DFT results

r2SCAN+rVV10 with HSE06 band edges gives Br incorporated on the Se sublattice in Rb4Th2(P2Se6)3 (No. 2) (site multiplicity 2, Wyckoff letter i, coordinates 0.27, 0.03, 0.98) a zero-phonon energy for hole capture at a centre of charge 0 of 1.23 eV, a Franck-Condon shift d_FC for capture of a hole by a center of charge 0 of 0.76 eV, an average phonon energy ⟨ħω⟩ for hole trapping at a defect of charge 0 of 14 meV, a lower-bound estimate of the Huang–Rhys parameter S for hole trapping in charge state 0 of 54.8, a ΔE_b (classical, nonradiative hole capture, q = 0) of 0.07 eV and an emission peak energy for radiative hole capture in charge state 0 of 0.48 eV.

DFT (r2SCAN) predicts that a (01-12) slab of Cu4SnP10 (No. 160) (outermost layer a half-occupied layer of CuP2, subsurface Cu2P2, from the bulk band edges) has an E_vac − E_CBM of 4.86 eV.

r2SCAN+rVV10 predicts that the (0001) surface of CrGeTe3 (R-3) (ending in 3 Te over Ge, from the bulk band edges) has an ionisation energy of 5.27 eV.

DFT (r2SCAN) predicts that a (110) slab of topaz-type Al2GeO4F2 (outermost layer a half-occupied layer of O, subsurface Al, O, O, GeF2, AlO, AlO, GeF2, O, O, Al and 2 O, from the bulk band edges) has an E_vac − E_CBM of 3.09 eV.

DFT (r2SCAN) gives C incorporated on the O sublattice paired with an interstitial F atom in monoclinic ZrO2 (remark: C_O–F_i(+2) can rearrange into a lower defect; C_O–F_i can rearrange into a lower defect; F_i can rearrange into a lower defect) an association energy (C(O)••• + F(i)′ -> (C(O)–F(i))••, energy released on pairing) of 1.85 eV.

hybrid DFT (HSE06) gives S on N's site next to interstitial N in wurtzite AlN (P63mc) (remark: S_N–N_i(+4) has rearranged away from the named sites; S_N–N_i(+4) may not be converged; the host may rearrange around S_N–N_i(+2)) a (+4/+2) thermodynamic transition level above the valence band edge of 0.66 eV and a (+4/+2) thermodynamic transition level below the conduction band edge of 4.93 eV.

hybrid DFT (HSE06) predicts that Sn incorporated on the Ge sublattice paired with an interstitial H atom in zincblende SiGe (ordered alloy structure) (remark: Sn_Ge(0) can rearrange into a lower defect) has an association energy (Fermi energy at mid-gap, energy released on pairing) of 0.10 eV, an association energy (Fermi energy at the conduction band edge, energy released on pairing) of 0.10 eV and an association energy (neutral pair from neutral constituents, energy released on pairing) of 0.29 eV.

DFT (r2SCAN) gives Al incorporated on the Hf sublattice paired with F incorporated on the O sublattice in ferroelectric orthorhombic HfO2 a (+1/0) thermodynamic transition level above the valence band edge of 0.01 eV and a (0/−2) thermodynamic transition level above the valence band edge of 4.74 eV.